First-principles data

crystal, system, functional, remark, result
ZrO₂ (Pca2₁) doped with Si at 6.25% of the cation sublattice, "(111)-oriented film at +1% biaxial strain, single Zr₃₀Si₂O₆₄ special quasirandom structure, lowest unconstrained polarization-switching path found for 32 formula units", r2SCAN+rVV10, not checked against measurements; the polar phase is strongly distorted; the path passes a structure below both polar states, ferroelectric switching barrier 4.0 meV per formula unit
zinc blende GaN with B on 16.7% of the cation sites, "stress-free, one quasi-random Ga40B8N48 cell", r2SCAN+rVV10, -, effective CN of Ga 4.0; mean interatomic distance from Ga to its bonded neighbors 1.932 Å; effective CN of B 3.8; mean interatomic distance from B to its bonded neighbors 1.644 Å; effective CN of N 3.5; mean interatomic distance from N to its bonded neighbors 1.842 Å